Computed values

Zr2MoGe2 (P4/mbm), Ti substituting for Zr, 1 in 12 by HSE06 → electronic DOS in a window of about ±0.4 eV centered on the Fermi energy 0.271 states/eV per atom
La$_2$CoAl$_8$ (Cmmm, #65) by r2SCAN → electronic DOS in a window of about ±0.4 eV centered on the Fermi energy 0.328 states/eV per atom
Co2In3AgCu4 (Amm2) by r2SCAN → electronic DOS in a window of about ±0.4 eV centered on the Fermi energy 0.383 states/eV per atom, degree of spin polarisation around E$_F$ -27.50 %, largest atomic spin magnetic moment 1.855 μ_B
MgLa2Pt3Sn4 (P-4m2), neutral Pt vacancy (4-fold site), 30-atom cell by r2SCAN → electronic DOS in a window of about ±0.4 eV centered on the Fermi energy 0.381 states/eV per atom
Si5C3 (P3m1), neutral C vacancy (site 2 of 3), 32-atom cell by HISS → electronic DOS in a window of about ±0.4 eV centered on the Fermi energy 0.080 states/eV per atom
V$_6$Ni$_7$ (R-3m, #166), neutral nickel monovacancy (v$_\text{Ni}$) (6-fold site), 52 atoms per supercell by PBEsol → electronic DOS in a window of about ±0.4 eV centered on the Fermi energy 1.272 states/eV per atom, degree of spin polarisation around E$_F$ 1.46 %, M$_{tot}$ per cell 7.638 μ_B, largest atomic spin magnetic moment 0.783 μ_B
NbNi2Al (P4/mmm), Au substituting for Ni, 5% Au by HSEsol → electronic DOS in a window of about ±0.4 eV centered on the Fermi energy 0.480 states/eV per atom
ordered PdIn$_{0.5}$Ga$_{0.5}$ (P6$_3$/mmc, #194), cadmium at the indium position (Cd$_\text{In}$), 1/8 substitution by optB88-vdW → electronic DOS in a window of about ±0.4 eV centered on the Fermi energy 0.308 states/eV per atom
TiTaNbIr (F-43m, #216), neutral niobium on the tantalum site (Nb$_\text{Ta}$), 32 atoms per supercell by LDA → electronic DOS in a window of about ±0.4 eV centered on the Fermi energy 0.781 states/eV per atom
Ag$_2$SnSiTe$_4$ (Fmm2, #42), neutral silver interstitial (Ag$_\text{i}$), 32 atoms per supercell by PBEsol → electronic DOS in a window of about ±0.4 eV centered on the Fermi energy 0.237 states/eV per atom
Y4Rh3Pd (P4/mmm), Pt substituting for Rh (site 3 of 3), 1 in 12 by r2SCAN → electronic DOS in a window of about ±0.4 eV centered on the Fermi energy 0.502 states/eV per atom
BaAu3Ge (C2/m), Ag substituting for Au (4-fold site), 1 in 18 by MS-B86bl → electronic DOS in a window of about ±0.4 eV centered on the Fermi energy 0.367 states/eV per atom
Sc$_2$IrCu (P4/mmm, #123), neutral scandium monovacancy (V$_\text{Sc}$), 32 atoms per supercell by HSE06 → electronic DOS in a window of about ±0.4 eV centered on the Fermi energy 0.452 states/eV per atom
RuCu$_8$Al$_3$ (P3m1, #156), neutral aluminum monovacancy (V$_\text{Al}$) (next to 5 Cu and 3 Ru), 48 atoms per supercell by HSEsol → electronic DOS in a window of about ±0.4 eV centered on the Fermi energy 0.286 states/eV per atom
ZrPdAg (P4/nmm) by PBEsol → electronic DOS in a window of about ±0.4 eV centered on the Fermi energy 0.618 states/eV per atom
AgCu$_4$Bi (F-43m, #216) by r2SCAN (remark: doubtful) → electronic DOS in a window of about ±0.4 eV centered on the Fermi energy 0.220 states/eV per atom
YZr3N4 (Cmmm), neutral N vacancy (next to 1 Y and 5 Zr), 32-atom cell by r2SCAN+SOC → electronic DOS in a window of about ±0.4 eV centered on the Fermi energy 0.280 states/eV per atom
Be$_6$Nb$_8$V (P4/mbm, #127), intermediate defect pair by HISS → electronic DOS in a window of about ±0.4 eV centered on the Fermi energy 0.743 states/eV per atom
Rh$_4$SiP (R-3m, #166), selenium at the phosphorus position (Se$_\text{P}$), 1/4 substitution by optB86b-vdW → electronic DOS in a window of about ±0.4 eV centered on the Fermi energy 0.515 states/eV per atom
ScIn (P4/mmm, #123) by r2SCAN → electronic DOS in a window of about ±0.4 eV centered on the Fermi energy 0.800 states/eV per atom
U$_2$IrC$_2$ (I4/mmm, #139) by OFR2 → electronic DOS in a window of about ±0.4 eV centered on the Fermi energy 1.264 states/eV per atom, degree of spin polarisation around E$_F$ 53.46 %, largest atomic spin magnetic moment 1.001 μ_B
Sr$_2$TaNbO$_6$ (P4/mmm, #123) by OFR2 → electronic DOS in a window of about ±0.4 eV centered on the Fermi energy 0.231 states/eV per atom
MnFe$_2$Ni$_3$ (P4/nmm, #129) by HISS → electronic DOS in a window of about ±0.4 eV centered on the Fermi energy 0.355 states/eV per atom, degree of spin polarisation around E$_F$ -49.86 %, largest atomic spin magnetic moment 3.894 μ_B
Ta4TiC5 (R-3m), Si substituting for C (site 2 of 3), 1 in 20 by PBEsol → electronic DOS in a window of about ±0.4 eV centered on the Fermi energy 0.307 states/eV per atom
TaCoAl$_2$ (P4/mmm, #123), neutral aluminum on the cobalt site (Al$_\text{Co}$), 32 atoms per supercell by MS1 → electronic DOS in a window of about ±0.4 eV centered on the Fermi energy 0.366 states/eV per atom, degree of spin polarisation around E$_F$ 3.92 %, M$_{tot}$ per cell 4.218 μ_B, largest atomic spin magnetic moment 0.941 μ_B
Mg2Cu5Ga4 (Fmmm), neutral Cu-on-Mg antisite, 33-atom cell by LDA → electronic DOS in a window of about ±0.4 eV centered on the Fermi energy 0.279 states/eV per atom
Mg$_6$Sn$_5$Bi (C2/m, #12), zinc at the tin position (Zn$_\text{Sn}$) (site 3 of 3), 1/10 substitution by r2SCAN+SOC → electronic DOS in a window of about ±0.4 eV centered on the Fermi energy 0.361 states/eV per atom
MnIrCoAl (F-43m, #216), neutral iridium monovacancy (V$_\text{Ir}$), 32 atoms per supercell by HSE06 → electronic DOS in a window of about ±0.4 eV centered on the Fermi energy 0.361 states/eV per atom, degree of spin polarisation around E$_F$ -24.24 %, M$_{tot}$ per cell 39.24 μ_B, largest atomic spin magnetic moment 3.868 μ_B
Ba$_2$Pt$_6$GaGe (R-3m, #166), rubidium at the barium position (Rb$_\text{Ba}$), 1/6 substitution by r2SCAN+SOC → electronic DOS in a window of about ±0.4 eV centered on the Fermi energy 0.355 states/eV per atom
Sc$_2$Pd$_5$Au$_5$ (C2/m, #12), zinc at the gold position (Zn$_\text{Au}$) (next to 4 Au, 6 Pd and 2 Sc), 1/15 substitution by rev-vdW-DF2 → electronic DOS in a window of about ±0.4 eV centered on the Fermi energy 0.330 states/eV per atom
Ba$_4$Ga$_2$O (P2$_1$/m, #11), neutral gallium monovacancy (V$_\text{Ga}$) (7-fold site), 28 atoms per supercell by r2SCAN+SOC → electronic DOS in a window of about ±0.4 eV centered on the Fermi energy 0.745 states/eV per atom
Ir$_2$Ni$_4$GaSi (P-4m2, #115) by PBEsol → electronic DOS in a window of about ±0.4 eV centered on the Fermi energy 1.022 states/eV per atom, degree of spin polarisation around E$_F$ -19.94 %, largest atomic spin magnetic moment 0.477 μ_B